Calculations on trigonal Cs$_2$I$_6$NaV (P$\bar{3}$m1, No. 164) (applied [1$\bar{1}$00]–[0001] shear of +4.5%) with WC yield a spin polarisation of the electronic states near the Fermi level of 100 % and a highest spin magnetic moment among all atomic sites of 1.992 μ_B.
Calculations on trigonal Co$_2$Ga$_2$Se$_5$ (P$\bar{3}$m1, No. 164) with r2SCAN+rVV10 yield a spin polarisation of the electronic states near the Fermi level of 97.87 % and a highest spin magnetic moment among all atomic sites of 1.178 μ_B.
Calculations on Ni2SSe (P-4m2) (on the lattice of Pt2SSe) with LAK yield a spin polarisation of the electronic states near the Fermi level of -32.72 %.
Calculations on tetragonal Co$_3$NiRu$_3$ (I4mm, No. 107) ((001) biaxial strain, ε = -4.5%) with DFT (PBEsol) yield a spin polarisation of the electronic states near the Fermi level of -7.91 %, a highest spin magnetic moment among all atomic sites of 1.104 μ_B, an energy difference ΔE with respect to the unstrained lattice of 69.86 meV per atom and an average in-plane stress (σ$_{xx}$ + σ$_{yy}$)/2 (tensile > 0) of -22.92 GPa.
With DFT-LDA, we obtain for cubic Br$_6$Cs$_2$KV (Fm$\bar{3}$m, No. 225) (constrained to the Cs$_2$KVCl$_6$ lattice) a spin polarisation of the electronic states near the Fermi level of 100 % and a highest spin magnetic moment among all atomic sites of 1.756 μ_B.
Calculations on CuGeF6 (P-3) with DFT (PBEsol) (remark: doubtful) yield a spin polarisation of the electronic states near the Fermi level of -37.88 %, a highest spin magnetic moment among all atomic sites of 0.650 μ_B and an energy relative to the ordered R$\bar{3}$ structure of 157.2 meV per atom.
With DFT-LDA, we obtain for cubic CuO$_4$Zn$_3$ (P$\bar{4}$3m, No. 215) a spin polarisation of the electronic states near the Fermi level of -69.47 % and a highest spin magnetic moment among all atomic sites of 0.476 μ_B.
With r2SCAN meta-GGA, we obtain for tetragonal CoY$_3$Zn$_2$ (P4/mmm, No. 123) (at 1 gigapascals) a spin polarisation of the electronic states near the Fermi level of -7.17 % and a highest spin magnetic moment among all atomic sites of 1.520 μ_B.
Calculations on CsIrF6 (R-3m) (+1.5% uniaxial strain along [0001], other dimensions held) with vdW-DF-C09 yield a spin polarisation of the electronic states near the Fermi level of -100 % and a highest spin magnetic moment among all atomic sites of 1.166 μ_B.
With r2SCAN meta-GGA, we obtain for tetragonal Ni$_4$Se (I$\bar{4}$2m, No. 121) (constrained to the Pd$_4$Se lattice) a spin polarisation of the electronic states near the Fermi level of -70.72 % and a highest spin magnetic moment among all atomic sites of 0.518 μ_B.
Calculations on cubic NTiY$_3$ (Pm$\bar{3}$m, No. 221) with SCAN yield a spin polarisation of the electronic states near the Fermi level of 18.51 %.
Calculations on tetragonal Bi$_2$FeO$_6$Sc (P4/mmm, No. 123) with DFT (PBEsol) yield a spin polarisation of the electronic states near the Fermi level of -81.68 %.
Calculations on Fe5Co4Pt (P4/mmm) with DFT (PBEsol) yield a spin polarisation of the electronic states near the Fermi level of -59.13 % and a highest spin magnetic moment among all atomic sites of 2.797 μ_B.
Calculations on TlPrS2 (R-3m) with DFT (PBEsol) yield a spin polarisation of the electronic states near the Fermi level of 100 % and a highest spin magnetic moment among all atomic sites of 1.895 μ_B.
Calculations on CoPt7 (Fm-3m) (+1% biaxial strain in the (001) plane) with DFT (PBEsol) yield a spin polarisation of the electronic states near the Fermi level of -33.66 %, a highest spin magnetic moment among all atomic sites of 2.080 μ_B, a MAE per atom (> 0 for easy axis) of -0.026 meV per atom, a MAE per unit volume (positive for easy-axis anisotropy) of -0.288 MJ/m³, an orbital magnetic moment of the most magnetic element of 0.036 μ_B and an energy difference ΔE with respect to the unstrained lattice of 2.875 meV per atom.
Calculations on tetragonal Al$_6$CaMn (P4/mmm, No. 123) with DFT-LDA (remark: doubtful) yield a spin polarisation of the electronic states near the Fermi level of -22.92 %.
With r2SCAN meta-GGA, we obtain for monoclinic Co$_4$In$_2$LaY$_2$ (C2/m, No. 12) a spin polarisation of the electronic states near the Fermi level of -29.40 % and a highest spin magnetic moment among all atomic sites of 1.676 μ_B.
With DFT (PBEsol), we obtain for trigonal AgCuF$_8$Ti (P3m1, No. 156) (at 12 gigapascals) a spin polarisation of the electronic states near the Fermi level of -10.16 %.
With mBEEF, we obtain for Ni4Au5 (I4/mmm) (remark: doubtful) a spin polarisation of the electronic states near the Fermi level of -59.86 %.
Calculations on Tb2O3 (P-3m1) (+2% biaxial strain in the (0001) plane, other dimensions held) with DFT (PBEsol) yield a spin polarisation of the electronic states near the Fermi level of -100 %, a highest spin magnetic moment among all atomic sites of 5.810 μ_B and an average in-plane stress (σ$_{xx}$ + σ$_{yy}$)/2 (tensile > 0) of 6.628 GPa.
With DFT-LDA, we obtain for tetragonal Cr$_2$MoZn$_{12}$ (I4/m, No. 87) (constrained to the Cr$_2$MoAu$_{12}$ lattice) a spin polarisation of the electronic states near the Fermi level of -12.17 % and a highest spin magnetic moment among all atomic sites of 3.670 μ_B.
Calculations on FeCo3Pt (P21/m) (at 12 GPa) with r2SCAN meta-GGA (remark: doubtful) yield a spin polarisation of the electronic states near the Fermi level of -56.91 %.
Calculations on hexagonal Nb$_3$O$_6$V (P6$_3$22, No. 182) with DFT (PBEsol) yield a spin polarisation of the electronic states near the Fermi level of 97.84 % and a highest spin magnetic moment among all atomic sites of 1.897 μ_B.
With r2SCAN meta-GGA, we obtain for cubic FeInMn$_6$O$_2$ (Fm$\bar{3}$m, No. 225) (under biaxial strain of -3.6% in the (001) plane, other dimensions fixed) (remark: doubtful) a spin polarisation of the electronic states near the Fermi level of -21.61 % and an energy difference ΔE with respect to the unstrained lattice of 19.63 meV per atom.
Calculations on tetragonal Al$_8$Eu$_2$Ge$_3$Rh$_2$Si (I4mm, No. 107) (at 8 gigapascals) with DFT (PBEsol) (remark: doubtful) yield a spin polarisation of the electronic states near the Fermi level of 62.47 %.
Calculations on hexagonal Co$_6$Ge$_6$U (P6/mmm, No. 191) with DFT (PBEsol) yield a spin polarisation of the electronic states near the Fermi level of 29.11 % and a highest spin magnetic moment among all atomic sites of 1.544 μ_B.
Calculations on ScMn2 (Fd-3m) with DFT (PBEsol) yield a spin polarisation of the electronic states near the Fermi level of 19.65 %, a Voigt–Reuss–Hill shear modulus of 47.68 GPa, an aggregate Young's modulus Y (VRH) of 131.8 GPa, a single-crystal elastic constant C11 of 236.3 GPa, a single-crystal elastic constant C12 of 160.3 GPa and a single-crystal elastic constant C44 of 55.50 GPa.
With HISS, we obtain for cubic In$_2$Pu (Fd$\bar{3}$m, No. 227) a spin polarisation of the electronic states near the Fermi level of 70.50 % and a highest spin magnetic moment among all atomic sites of 5.445 μ_B.
With HSE06 hybrid DFT, we obtain for tetragonal CdNiPt$_4$ (P4/mmm, No. 123) (remark: doubtful) a spin polarisation of the electronic states near the Fermi level of -18.33 %.
Calculations on TiPt6Ge6 (P6/mmm) with r2SCAN meta-GGA yield a spin polarisation of the electronic states near the Fermi level of 19.99 % and a highest spin magnetic moment among all atomic sites of 1.043 μ_B.
Calculations on Ca3Fe2O5F2 (I4/mmm) with DFT (PBEsol) yield a spin polarisation of the electronic states near the Fermi level of -36.66 % and a highest spin magnetic moment among all atomic sites of 2.820 μ_B.
Calculations on rhombohedral BaF$_6$Mo (R$\bar{3}$, No. 148) with EV93 yield a spin polarisation of the electronic states near the Fermi level of 100 % and a highest spin magnetic moment among all atomic sites of 1.773 μ_B.